First-principles data

| Formula | Case | Functional | Average DOS within approximately ±0.2 eV of the Fermi level [states/eV per atom] | Spin polarization around the Fermi energy [%] | Largest local spin magnetic moment μ_spin [μ_B] |
|---|---|---|---|---|---|
| ScFeSi | thin film exposing the (100) face, ~10 Å thick, indexed on the ordered crystal's axes, outermost Fe replaced by Co | DFT-PBEsol | 0.747 | -0.66 | 0.414 |